Computed values

Compound, System, Functional, Number of H atoms inserted per formula unit
anti-ReO3 Cu₃N, element: H, the filling of voids (r²SCAN), 2